formula & case & theory & remark & length of the Mo–H bond [angstrom] & d_min(Mo–Mo) [angstrom] & longest Mo-Mo bond distance [angstrom] \\
\hline
clean Mo(110) surface & surface Mo atom (bonded to H and 10 Mo; level with the adsorbate-free surface's top heavy atom; one of 2 alike) beside the adsorbed product of the step EtSH → SEt* + H* (EtSH dissociates at a bond to H), 0.89 nm⁻² coverage & r2SCAN+rVV10 & the product may have lower forms & 2.05 & 2.67 & 3.14 \\